## HfO₂ [Pca2₁], substitutional F impurity at the O site, charge 0, spin 1/2, on the O site with 3 Hf at a mean 2.10 Å, about C1 symmetry, nucleus: F with 3 Hf at 2.19 to 2.28 Å and 1 O at 2.49 Å, part of the defect, 2.19 Å from the atom with the most spin
r2SCAN on HSE06 geometries results
remark: this charge is never the stable one; the electron may be partly the host's own; in a test radical the isotropic part was over 25% off the all-electron value
isotropic ¹⁹F hyperfine coupling constant: 0.67 MHz
¹⁹F dipolar hyperfine coupling T (A∥ = A_iso + 2T): 2.87 MHz

## α-quartz SiO₂, Al–F defect pair (Al_Si–Fᵢ), charge +1, spin 1/2, about C1 symmetry, nucleus: F with 1 O at 1.41 Å, part of the defect, 2.98 Å from the atom with the most spin
PBEsol on HSE06 geometries results
remark: a lower, rearranged state exists; HSE06, which gave the structure, may spread the hole too far; in a test radical the isotropic part was over 25% off the all-electron value
isotropic ¹⁹F hyperfine coupling constant: -3.83 MHz
¹⁹F dipolar hyperfine coupling T (A∥ = A_iso + 2T): 0.61 MHz

## InGaZnO₄ [P2/m], Mg–F defect pair (Mg_Zn–Fᵢ), Ga and Zn ordered in rows, charge 0, spin 1/2, about C1 symmetry, nucleus: F with 1 Ga at 1.85 Å and 1 Mg at 1.88 Å, part of the defect, 2.26 Å from the atom with the most spin
HSE results
remark: a lower, rearranged state exists; in a test radical the isotropic part was over 25% off the all-electron value
isotropic ¹⁹F hyperfine coupling constant: 66.8 MHz
¹⁹F dipolar hyperfine coupling T (A∥ = A_iso + 2T): 66.1 MHz

## sapphire (Al₂O₃), F–vacancy defect pair (F_O–V_Al), charge 0, spin 1, about C1 symmetry, nucleus: F with 3 Al at 1.85 to 2.06 Å, part of the defect, 3.1 Å from the atom with the most spin
DD-PBE0 on HSE06 geometries results
isotropic ¹⁹F hyperfine coupling constant: 0.62 MHz
¹⁹F dipolar hyperfine coupling T (A∥ = A_iso + 2T): 3.16 MHz
site spin magnetisation (Voronoi-cell integration): 0.003 electrons

## GaN, P–F defect pair (P_N–Fᵢ), charge 0, spin 1/2, about Cs symmetry, nucleus: F with 1 P at 2.07 Å, 3 Ga at 2.08 to 2.11 Å and 2 N at 2.36 Å, part of the defect, 2.07 Å from the atom with the most spin
HSE results
remark: this charge is never the stable one; in a test radical the isotropic part was over 25% off the all-electron value
isotropic ¹⁹F hyperfine coupling constant: 575 MHz
¹⁹F dipolar hyperfine coupling T (A∥ = A_iso + 2T): 258 MHz

## ordered Hf₀.₅Zr₀.₅O₂ [Pc], F–H defect pair (F_O–Hᵢ), polar orthorhombic phase, Hf and Zr in alternate (001) planes, charge -1, spin 1/2, on the O site with 1 Hf and 2 Zr at a mean 2.11 Å, about C1 symmetry, nucleus: F with 2 Hf at 2.08 to 2.68 Å, 1 H at 2.10 Å, 2 Zr at 2.15 to 2.50 Å and 1 O at 2.38 Å, part of the defect, 2.15 Å from the atom with the most spin
r2SCAN on HSE06 geometries results
remark: this charge is never the stable one; in a test radical the isotropic part was over 25% off the all-electron value
isotropic ¹⁹F hyperfine coupling constant: 48.4 MHz
¹⁹F dipolar hyperfine coupling T (A∥ = A_iso + 2T): 23.1 MHz

## 4H-SiC, F–N defect pair (F_C–N_C), 4H polytype, charge +1, spin 1/2, on the hexagonal site of C and the quasi-cubic site of C, about C1 symmetry, nucleus: F with 1 Si at 1.61 Å, part of the defect, 2.24 Å from the atom with the most spin
r2SCAN on HSE06 geometries results
remark: this charge is never the stable one; in a test radical the isotropic part was over 25% off the all-electron value
isotropic ¹⁹F hyperfine coupling constant: 270 MHz
¹⁹F dipolar hyperfine coupling T (A∥ = A_iso + 2T): 45.4 MHz

## ZnO, F–vacancy defect pair (F_O–V_Zn), charge 0, spin 1/2, about C1 symmetry, nucleus: F with 3 Zn at 2.04 to 2.06 Å, part of the defect, 3.65 Å from the atom with the most spin
DD-PBE0 on HSE06 geometries results
isotropic ¹⁹F hyperfine coupling constant: -1.12 MHz
¹⁹F dipolar hyperfine coupling T (A∥ = A_iso + 2T): 2.03 MHz
site spin magnetisation (Voronoi-cell integration): 0.000 electrons

## cubic In₂O₃, F–F defect pair (F_O–Fᵢ), charge +1, spin 1/2, about C1 symmetry, nucleus: F with 3 In at 2.12 to 2.28 Å and 1 F at 2.41 Å, part of the defect, 4.31 Å from the atom with the most spin
PBEsol on HSE06 geometries results
remark: in a test radical the isotropic part was over 25% off the all-electron value
isotropic ¹⁹F hyperfine coupling constant: -2.32 MHz
¹⁹F dipolar hyperfine coupling T (A∥ = A_iso + 2T): 1.32 MHz

## diamond cubic Si [Fd-3m], Au on Si's site next to interstitial F, charge -1, spin 1/2, about Cs symmetry, nucleus: F with 1 Si at 1.63 Å, part of the defect, 2.67 Å from the atom with the most spin
PBEsol on HSE06 geometries results
remark: a mean over unlike nuclei or directions; sensitive to the k-mesh; rough, as it's sensitive to the k-mesh; in a test radical the isotropic part was over 25% off the all-electron value
isotropic ¹⁹F hyperfine coupling constant: 30.6 MHz
¹⁹F dipolar hyperfine coupling T (A∥ = A_iso + 2T): 4.70 MHz

## monoclinic ZrO₂ [P2₁/c], F–vacancy defect pair (F_O–V_O), charge 0, spin 1/2, on the O site with 4 Zr at a mean 2.21 Å and the O site with 3 Zr at a mean 2.09 Å, about C1 symmetry, nucleus: F with 3 Zr at 2.14 to 2.27 Å, part of the defect, 2.23 Å from the atom with the most spin
DD-PBE0 on HSE06 geometries results
isotropic ¹⁹F hyperfine coupling constant: 14.7 MHz
¹⁹F dipolar hyperfine coupling T (A∥ = A_iso + 2T): 19.6 MHz
site spin magnetisation (Voronoi-cell integration): 0.042 electrons

## Si2N2O [Cmc21], F on O's site next to a vacancy of N, charge +1, spin 1/2, about C1 symmetry, nucleus: F with 1 Si at 1.66 Å, part of the defect, 3.23 Å from the atom with the most spin
r2SCAN on HSE06 geometries results
remark: this charge is never the stable one; in a test radical the isotropic part was over 25% off the all-electron value
isotropic ¹⁹F hyperfine coupling constant: 129 MHz
¹⁹F dipolar hyperfine coupling T (A∥ = A_iso + 2T): 17.5 MHz